We ran WC on vacancy-ordered double perovskite Cs2PtCl6 in Fm-3m (-0.75% biaxial strain in the (001) plane) (remark: doubtful) and found that its hole conductivity effective mass (directional harmonic mean) is 3.257 m0.